Computed values

At the PET-OMat-S (machine-learned potential) level, SnGeSi2N4 (space group I-4, #82) shows a formation energy of -0.27 eV per atom.
According to SCAN+rVV10, wurtzite indium monoarsenide (+1.6% biaxial strain in the (10-10) plane) has an energy relative to the unstrained cell of 3.965 meV/atom and a mean in-plane stress, positive in tension of 1.723 GPa.
According to HLE17, Zn3SeTe2 (space group C222, #21) (-0.75% biaxial strain in the (001) plane) has a calculated band gap of 0.96 eV.
At the DFT-HSE06 level, Hf3Rh (space group Cmcm, #63) (on the lattice of Ti3Rh) shows a density of states within about 0.2 eV of the Fermi level of 0.519 states/eV per atom.
At the DFT-r2SCAN level, GeZrO3 (space group Pm-3m, #221) shows a formation energy of -2.20 eV per atom.
According to DFT-r2SCAN, NaRhF6 (space group R-3, #148) (+1% biaxial strain in the (0001) plane, other dimensions held) (remark: doubtful: the cell may not be fully relaxed) has an energy relative to the unstrained cell of -0.336 meV/atom.
At the r²SCAN+rVV10 level, K2Sc2As2O (space group I4/mmm, #139) (remark: doubtful: the gap is so narrow that the bands may be crossed or inverted) shows a calculated smallest direct gap of 0.251 eV.
At the HSE06+D3 level, HI3 (space group P21/m, #11) (at 4.5 GPa) shows a longest distance from I to its first shell of neighbours of 2.783 Å and a change in volume of -32.43 %.
At the HSE06+D3(BJ) level, C6H15N3O7 (space group P21, #4) (at 3 GPa) shows a calculated smallest direct gap of 5.795 eV.
According to CHGNet 0.3.0 (machine-learned potential), Mg2In3MnS8 (space group R-3m, #166) (at 1.5 GPa) has a volume of 21.6 Å³ per atom.
At the DFT-PBEsol level, Co4Pd3 (space group C2/m, #12) (no spin) shows a lattice constant a of 10.87 Å, a lattice constant b of 2.595 Å, a lattice constant c of 6.310 Å, a density of 10.94 g/cm³ and a mean distance to the nearest neighbour of 2.422 Å.
At the DFT-PBEsol level, La2V2Si3 (space group C2/m) shows a volume of 21.5 Å³ per atom.
According to MACE-MPA-0 (machine-learned potential), Ni2CoAl4 (space group P4/mmm, #123) has a volume of 13.3 Å³ per atom.
At the vdW-DF-C09 level, NbAu6Zn (space group P4/mmm, #123) (remark: doubtful: it includes the strain energy of another functional's geometry) shows a formation energy of -0.01 eV per atom.
According to DFT-PBEsol, Ta8Co (space group I4/mmm, #139) has an elastic constant C33 of 292.2 GPa, an elastic constant C44 of 67.94 GPa, a Poisson's ratio (Hill average) of 0.350, a longitudinal speed of sound in a polycrystal of 4.308 km/s, a transverse speed of sound in a polycrystal of 2.068 km/s and an elastic Debye temperature of 270.4 K.
At the DFT-r2SCAN level, Zr6CBi (space group R-3, #148) shows a density of states within about 0.2 eV of the Fermi level of 0.491 states/eV per atom, a shear modulus (Hill average) of 56.23 GPa, a Young's modulus (Hill average) of 143.9 GPa, an elastic constant C11 of 186.0 GPa, an elastic constant C12 of 64.95 GPa and an elastic constant C13 of 72.51 GPa.
At the MACE-MPA-0 (machine-learned potential) level, Y5Nb2O12 (space group C2/m) (remark: without LO-TO splitting) shows a highest zone-center phonon frequency of 681 cm⁻¹.
At the DFT-PBEsol level, Ba2AgSbO6 (space group I4/m, #87) shows a formation energy of -1.78 eV per atom.
According to PET-OMAD-S (machine-learned potential), Ga7P2Bi4Sb (space group R3m, #160) has a shear modulus (Hill average) of 21.41 GPa, a Young's modulus (Hill average) of 55.94 GPa, an elastic constant C11 of 78.07 GPa, an elastic constant C12 of 33.69 GPa, an elastic constant C13 of 29.24 GPa and an elastic constant C33 of 93.53 GPa.
At the rVV10 level, C22H12S2 (space group P21, #4) shows a shortest distance from H to its first shell of neighbours of 1.090 Å and a longest distance from H to its first shell of neighbours of 1.092 Å.
At the DFT (LDA) level, KVS2O8 (space group C2/m, #12) (remark: doubtful: it includes the strain energy of another functional's geometry) shows a formation energy of -2.01 eV per atom.
At the rev-vdW-DF2 level, Al2NP (space group R3m, #160) (-0.8% biaxial strain in the (10-10) plane) shows an energy relative to the unstrained cell of 1.451 meV/atom and a mean in-plane stress, positive in tension of -1.963 GPa.
According to DFT-PBEsol, Pd7Al (space group I4/mmm) (-0.8% biaxial strain in the (001) plane) has a volume of 14.3 Å³ per atom.
At the PBEsol+DMFT level, Li2GaMnSe4 (space group P2/m, #10) shows a calculated band gap of 0.00 eV.